Simulation summary

| compound | functional | shortest nearest-neighbour distance across the interface [angstrom] | interfacial dipole shift [eV] |
|---|---|---|---|
| Fm-3m Co2FeAl(111) on Fm-3m BaSe(100) | r2SCAN+rVV10 | 2.51 | 1.64 |